Calculations on Ag2Au2ZrScMg2 [P-4m2, tetragonal] with PET-OMat-S (machine-learned potential) yield a minimum optical phonon frequency ω_min at the Γ point (imaginary modes negative) of 34.43 cm^-1. Calculations on Cu4SiGeSe6 [Cm, monoclinic] with PET-OMat-S (machine-learned potential) yield a minimum optical phonon frequency ω_min at the Γ point (imaginary modes negative) of 45.85 cm^-1.